{"formula": "reaction Al(EtCp)Cl2* → Al(EtCp)Cl* + Cl* on Al/Ru-terminated RuAl(110)", "xc": "optB88-vdW//rev-vdW-DF2", "remark": "the same calculation in rev-vdW-DF2 missed its lab check", "energy of the transition state relative to the gas-phase reactant [eV]": -2.88}